DFT results

We ran DFT-HSE06 on HgSe (space group #186) (on the lattice of HgS) and found that its calculated bandgap energy is 0.00 eV. In experiments on unstrained HgSe (F-43m), the band gap is 0.0 eV (zero-gap material). When Ag3Sn (space group P63/mmc) (-0.8% biaxial strain in the (10-10) plane) is calculated with DFT-r2SCAN, the calculated bandgap energy is 0.00 eV. Experiment gives unstrained Ag3Sn (Pmmn) a band gap of 0 eV (a metal, no gap). When C14H16N2O6 (space group P-1) (at 8 GPa) is calculated with DD-r2SCANH, the calculated bandgap energy is 2.78 eV. When InO3Sc (space group #10) is calculated with DFT-HSE06, the calculated bandgap energy is 3.10 eV. When HfAg (space group P4/nmm) (+2.25% shear strain between [100] and [001]) is calculated with rSCAN, the calculated bandgap energy is 0.00 eV. When Na2CdBr4 (space group Cmmm) (-0.75% uniaxial strain along [001]) is calculated with DFT (LDA), the calculated bandgap energy is 3.01 eV. We ran ωB97X on Ag2HfRb2Te4 (space group #12) (+2% biaxial strain in the (001) plane) and found that its calculated bandgap energy is 4.97 eV. When As2Ga2In5Sb5 (space group #160) (at 2 GPa) is calculated with DFT-r2SCAN, the calculated bandgap energy is 0.00 eV. We ran r2SCAN+D4 on C4H4GaI3N2 (space group P-1) (-3.6% biaxial strain in the (010) plane) and found that its calculated bandgap energy is 2.43 eV. When BiIn2NiPd (space group #156) (+2.25% biaxial strain in the (10-10) plane) is calculated with WC, the calculated bandgap energy is 0.00 eV. We ran r2SCAN0 on CdMg4Se8Zn3 (space group #5) (+4.5% uniaxial strain along [001]) and found that its calculated bandgap energy is 3.69 eV. We ran DFT (LDA) on AgAu4Sn (space group #12) and found that its calculated bandgap energy is 0.00 eV. When Cd4S3Te3Zn2 (space group #8) is calculated with evGW0@r2SCAN, the calculated bandgap energy is 1.24 eV. We ran r2SCAN+rVV10 on Ni3PSr4 (space group #25) (on the lattice of Sr4Pt3P) and found that its calculated bandgap energy is 0.00 eV. When BeAl2P2 (space group P63/mmc) is calculated with MGGAC, the calculated bandgap energy is 0.00 eV. When LaInS2 (space group R-3m) is calculated with evGW0@r2SCAN, the calculated bandgap energy is 2.43 eV. We ran HSE12 on As2BaGeO8 (space group #12) (+0.8% biaxial strain in the (001) plane) and found that its calculated bandgap energy is 5.45 eV. When Cu2MnSiSe4 (space group I-42m) is calculated with DFT-HSE06, the calculated bandgap energy is 1.71 eV. We ran WC on CuMn2NiSe4 (space group #111) and found that its calculated bandgap energy is 0.00 eV. When CdZrO3 (space group Pnma) (at 10 GPa) is calculated with DD-RSH-CAM, the calculated bandgap energy is 5.30 eV. When AuI5Na4 (space group #166) is calculated with DFT-HSE06, the calculated bandgap energy is 2.59 eV. We ran optB86b-vdW on AlRhTa4 (space group #97) and found that its calculated bandgap energy is 0.00 eV. When BrCN (space group #107) (at 2 GPa) is calculated with HSE06+D3, the calculated bandgap energy is 5.87 eV. When AgHf2Pd3 (space group #99) is calculated with HSE03, the calculated bandgap energy is 0.00 eV.